First-principles data

Within r²SCAN+D3(BJ), Hg2TeO4 (P2/c) is found to have a hole mass (harmonic mean over directions) of 0.743 m_e. Within LDA, O₆Pb₅Sn (No. 6) is found to have a hole mass (harmonic mean over directions) of 1.540 m_e.